Computed values

* MoPt3 (Pmmm, orthorhombic), (110) facet, 9.0 Å thick: MS-B86bl (remark: doubtful: it includes the strain energy of another functional's geometry) surface energy 1.96 J/m²
* CaV2O6 (C2/m, monoclinic), germanium substituting for oxygen (Ge_O) (site 3 of 3), on 1 of 18 sublattice sites: MVS net μ_spin per cell 3.989 Bohr magnetons
* Ga4AlPSb4 (Imm2, orthorhombic), (100) facet, 8.5 Å thick: DFT-PBEsol conduction band minimum below the vacuum level 4.31 eV
* CdZn5S3Se3 (Cm), Al substituting for Zn (site 3 of 5), 1 in 15: optPBE-vdW (remark: doubtful: it includes the strain energy of another functional's geometry) substitutional energy 0.58 eV
* Zr2CoNiBi2 (P-4m2, tetragonal): DFT-PBEsol cell volume per atom 19.5 Å³ per atom
* Mg4Pt5Al (P4/mmm, tetragonal), gallium substituting for aluminum (Ga_Al), on 1 of 4 sublattice sites: r2SCAN+SOC (remark: doubtful: it includes the strain energy of another functional's geometry) substitutional energy 1.05 eV
* NiTi (Pnma, orthorhombic), niobium substituting for titanium (Nb_Ti), on 1 of 16 sublattice sites: DFT-r2SCAN substitutional energy 0.63 eV
* HfNb2TiO8 (Pm, monoclinic), nitrogen substituting for oxygen (N_O) (site 4 of 8), on 1 of 16 sublattice sites: DFT-PBEsol lattice parameter a 6.495 Å, unit-cell edge length b 4.003 Å, cell parameter along the c axis 8.452 Å, avg. dopant–NN distance (3 neighbors) 1.937 Å, relative change in volume per atom 0.780 %
* Ca2Pt2Cd (Immm, orthorhombic), (010) facet, 5.8 Å thick: PET-OMat-S (machine-learned potential) surface energy 0.93 J/m²
* CrWB8 (Pmmm): RPA@r2SCAN energy of mixing ΔE_mix (reference states: CrB4 and WB4, both in space group Pnnm) 14.68 meV per atom
* ThPtIn (P-62m, hexagonal), neutral vacant thorium site (Va_Th), 27-site supercell, all Δμ = 0 relative to the elemental phases: r2SCAN+D3(BJ) ΔE_f 3.54 eV
* Fe2Pd9Bi (P4/mmm), Co substituting for Pd (site 4 of 4), 1 in 18: DFT-PBEsol average DOS within approximately ±0.4 eV of the Fermi level 0.844 states/eV per atom, near-E_F spin polarization -40.79 %, net μ_spin per cell 19.21 Bohr magnetons, largest local magnetic moment (spin contribution) 3.375 Bohr magnetons
* BaSrBi2O5 (Pnma, orthorhombic): MACE-MPA-0 (machine-learned potential) energy of mixing ΔE_mix (reference states: Sr2Bi2O5 and Ba2Bi2O5, both in space group Pnma) -3.145 meV per atom
* Au2AgAl (P4/mmm, tetragonal), (110) facet, 8.7 Å thick: HISS workfunction 4.62 eV
* HfAuZn4 (Cmmm): GAM average DOS within approximately ±0.4 eV of the Fermi level 0.356 states/eV per atom
* Cs6AlSb3 (P21/m, monoclinic), (010) facet, 9.7 Å thick: HSE12s conduction band minimum below the vacuum level 1.77 eV
* Ti6BP2 (P-62m, hexagonal), (10-10) facet, 11.3 Å thick: DFT-HSE06 calculated E_g 0.00 eV
* MgCd3B8 (P6/mmm, hexagonal): OFR2 average DOS within approximately ±0.4 eV of the Fermi level 0.220 states/eV per atom, energy of mixing ΔE_mix (reference states: MgB2 and CdB2, both in space group P6/mmm) 15.09 meV per atom
* MnAl6Si2 (P-62m), (10-10) surface, 5.9 Å film: HSE12s magnetization M 0.31 μ_B/atom
* Sc5CO5 (C2/m, monoclinic), (100) facet, 9.4 Å thick: DFT-HSE06 average DOS within approximately ±0.2 eV of the Fermi level 0.417 states/eV per atom
* YIrSi (Pnma, orthorhombic), (010) facet, 8.4 Å thick: DFT-r2SCAN average distance from each atom to its closest neighbor 2.528 Å, film thickness (nucleus to nucleus) 6.460 Å, shortest interatomic contact 2.327 Å
* In7AlSb8 (Amm2, orthorhombic), neutral interstitial aluminum (Al_i), 32-site supercell, all Δμ = 0 relative to the elemental phases: DFT-HSE06 (remark: doubtful: it includes the strain energy of another functional's geometry) ΔE_f 2.38 eV
* Cd2OS (Cm, monoclinic), (010) facet, 9.7 Å thick: r2SCAN+D3(BJ) surface energy 0.72 J/m²
* Ca4AsBiO (I4mm, tetragonal), fluorine substituting for oxygen (F_O), on 1 of 5 sublattice sites: r2SCAN+D3(BJ) substitutional energy 1.12 eV
* Pt5PdCo4Ni2 (Imm2): EAM (force field) Debye temperature derived from elastic moduli 288.4 K
* VPtSe3Te (Pm, monoclinic): DFT-r2SCAN average DOS within approximately ±0.2 eV of the Fermi level 0.129 states/eV per atom, near-E_F spin polarization 16.93 %, largest local magnetic moment (spin contribution) 1.363 Bohr magnetons
* RaFAt (P4/nmm, tetragonal), oxygen substituting for fluorine (O_F), on 1 of 8 sublattice sites: DFT-r2SCAN net μ_spin per cell 1 Bohr magnetons, largest local magnetic moment (spin contribution) 0.759 Bohr magnetons
* GaI2 (Cm), Br substituting for I (site 3 of 3), 1 in 16: LAK (remark: doubtful: it includes the strain energy of another functional's geometry) substitutional energy -0.51 eV
* InSbTe2 (R-3m, rhombohedral): DFT-HSE06 calculated energy gap between occupied and unoccupied states 0.000 eV
* Ba3Pt7Pd2 (C2/m), neutral Pt vacancy (7-fold site), 36-atom cell, from the pure elements: DFT-r2SCAN ΔE_f 1.68 eV
* Cs5CuAs2 (R-3m, rhombohedral), (10-10) facet, 7.1 Å thick: DFT-PBEsol surface energy 0.22 J/m²
* NaCoNi2O6 (C2/m, monoclinic), neutral vacant oxygen site (Va_O) (site 2 of 2), 30-atom host supercell: DFT-HSE06 calculated widest DOS gap near the Fermi level E_F 1.310 eV, calculated energy gap between occupied and unoccupied states 1.310 eV